formula, method, remark, energy penalty for substitutional occupancy by Ti relative to its most stable state there [eV], E(Ti_Ir + V_Ir pair) − E(most stable Ti state there) [eV]
Ti diffusion in bulk fcc Ir, PBEsol, the same calculation in r2SCAN missed its lab check, 0.00, 1.83